DFT results

Formula  Space group  System  Method  Remark  Result
ordered Mo0.5W0.5S0.5Se1.5  P3m1  SL with (m, n) = (2, 2)  r2SCAN+rVV10  -  directionally averaged hole effective mass (harmonic mean) 0.829 mₑ
ordered NbAs0.5P0.5  Pmn21  SL with (m, n) = (2, 2)  GGA-PBEsol  -  atomic volume 16 Å3/atom
FePt2Cu  P4/mmm  -  GGA-PBE  not the ground state  magnetization M 1.0 μ_B/atom
Mg3Zn3S2Se4  P-4m2  1 + 1 superlattice  PET-OMat-S (machine-learned potential)  -  Hill shear modulus 21.88 GPa; Young's modulus E in the Hill approximation 57.75 GPa; Poisson's ratio νH in the Hill approximation 0.320; longitudinal wave velocity of the polycrystalline aggregate 4.696 km/s; shear sound speed (polycrystalline) 2.419 km/s; Debye temperature (elastic) 279.5 K
SnGe3Te2Se2  Cm  4 + 4 superlattice  GGA-PBEsol  -  average distance between Te and its 6 nearest neighbours 2.995 Å; average distance between Se and its 6 nearest neighbours 2.881 Å
MnBi2Te4  -  atomically thin sheet  PBE+D3(BJ)  -  cell parameter a 4.260 Å; mean distance to the closest neighbouring atom 2.968 Å; z_max − z_min of the atomic positions 10.85 Å
CsLuSe2  R-3m  -  GGA-PBEsol  -  formation energy from the elements -1.7 eV atom⁻¹
ordered Ta0.5Nb0.5As0.5P0.5  Pmm2  SL with (m, n) = (1, 1)  MACE-MPA-0 (machine-learned potential)  -  Hill shear modulus 111.4 GPa; Young's modulus E in the Hill approximation 282.5 GPa